Calculated properties

* gas-phase ion-pair formation e⁻ + AlCl2(dmp) → AlCl2⁻ + dmp⁺ (rearranged) + e⁻, dmp: 3-dimethylaminopropyl: CCSD(T)//ωB97X-D3(BJ) (remark: not checked against measurements) thermochemical threshold energy at 0 K 7.42 eV
* the gas-phase dissociative ionization e⁻ + ZrF4(AsH3) → ZrF3(AsH3)⁺ + F + 2 e⁻: CCSD(T)//ωB97X-D3(BJ) (remark: not checked against measurements) thermochemical threshold energy at 0 K 13.00 eV
* electron-impact ion-pair formation from gas-phase SeCl(NiPr2) giving Se(NiPr2)⁺ and Cl⁻: r²SCAN-D4//ωB97X-D3(BJ) (remark: not checked against measurements) thermochemical threshold energy at 0 K 6.26 eV
* gas-phase dissociative ionization e⁻ + MnCp(CO)2(PF3) → MnCp(CO)2⁺ + PF3 + 2 e⁻: r²SCAN-D4//ωB97X-D3(BJ) (remark: not checked against measurements; the double hybrid and the other functionals disagree; a ground state's spin is unsure) thermochemical threshold energy at 0 K 9.40 eV